Compound, Space group, Functional, Phonon contribution to the resistivity at T = 300 K along the best-conducting axis [uOhm cm], Ratio of the largest to the smallest principal resistivity, Electron-phonon resistivity at 77 K in the Ziman approximation [uOhm cm], Phonon-limited TCR at 300 K [% per K], Drude transport lifetime τtr at T = 300 K [fs], Drude plasma frequency ωp from PBEsol [eV]
LaNi2GeAs, P4/nmm, PBEsol, 20.52, 1.41, 3.91, 0.357, 11.5, 4.32